DFT results

Task: estimate the vdW-DF2 result for Al(NMe2)3 adsorbed on bare CoSi2(111), ending in a Si-Co-Si trilayer (coverage 0.91 per nm², intact) (remark: not checked against measurements; counts from the monomer, though the vapour can be largely dimers).
Answer: adsorbate binding energy E_b (more negative = stronger binding) -1.68 eV

Task: estimate the r2SCAN+rVV10 result for a full inhibitor layer of (diethylamino)trimethylsilane (bound by SiMe3(NEt2) → C4H10N* + SiC3H9*) on clean Mo(110) surface (1.54 nm² supercell, coverage of 1.3 molecules/nm²).
Answer: E_vac − E_F 3.18 eV

Q: What does optB88-vdW//r2SCAN+rVV10 give for the reaction Hf(NMe2)4 → C8H23HfN4* + H* (by C-H scission; Hf(NMe2)4 = tetrakis(dimethylamido)hafnium) at a full inhibitor layer of acetic acid (bound by AcOH → C2H3O2* + ½ H2; 7.4 per nm²), less one molecule per cell, on clean W(110) surface (lateral cell area: 1.48 nm²) (remark: not checked against measurements)?
A: The transition-state energy referenced to the reactants at infinite separation is 1.56 eV, the E_TS − E_IS, with the adsorbed state as initial state (IS) is 2.26 eV and the inhibitor-induced shift in transition-state energy (inhibited minus uninhibited surface, each at its best site) is 4.48 eV.

Task: estimate the r2SCAN-D4/SMD//B3LYP-D4 with no outer waters result for the aqueous conversion of [MoO2(C6H5O)(OH)(H2O)2] (distorted octahedral, singlet, ligand bound by 1 phenolic O) to [MoO2(C6H6O)(OH)2] (trigonal bipyramidal, singlet, ligand bound by 1 phenolic OH) (balanced by liquid water; ligand, in any protonation state: phenolate) (remark: not checked against measurements).
Answer: standard Gibbs free energy change at 25 °C 11.6 kJ/mol

Task: estimate the transition-state theory on r2SCAN+rVV10 result for MoO2Cl2 adsorbed on a full inhibitor layer of bis(dimethylamino)dimethylsilane (bound by SiMe2(NMe2)2 + H* → SiC4H12N* + C2H7N; 0.7 per nm²) on methylated amorphous SiO2 with 2.8 × 10¹⁴ Si-CH3/cm² and 1.4 × 10¹⁴ OH/cm² (SiOCH model) (cell footprint 1.45 nm², gas pressure set to 10 Pa) (remark: not checked against measurements; one patch of a glass that a learned potential made; the slab may have a lower form; with estimated vibrations).
Answer: log10 θ_eq of the intact molecule at 400 °C, neglecting reactions -9.6

Q: What does r2SCAN give for a regular Zn-O bond near the interface of amorphous Al2O3 on amorphous InGaZn4O7 (0.1 Å into the amorphous InGaZn4O7 from interface 2, total charge 0, reaction: Zn-O + H2O → Zn-OH + H-O) (remark: one path at one site in one model; the bonds that change differ from those named; an end point may not be fully relaxed; more than one step, with one saddle converged; not checked against measurements)?
A: The transition-state energy, E_TS, with the bare neutral site and H2O in the gas phase as the energy zero is 1.42 eV.

Task: estimate the HSE06 on r2SCAN+rVV10 geometries result for zinc blende AlN doped with 33.3% Sc on the cation sites (zero pressure, one Al32Sc16N48 SQS) (remark: not checked against measurements).
Answer: ΔE vs. wurtzite (B4) 53.7 meV per formula unit

Task: estimate the scalar-relativistic LDA result for the isolated neutral Fe–Rb diatomic system (lowest-energy state found, zero impact parameter, as a function of c.m. collision energy) (remark: not checked against measurements).
Answer: distance of closest approach at 1 eV 1.876 Å, distance of closest approach at 3 eV 1.715 Å, distance of closest approach at 10 eV 1.488 Å, distance of closest approach at 30 eV 1.268 Å, distance of closest approach at 100 eV 1.014 Å and distance of closest approach at 300 eV 0.799 Å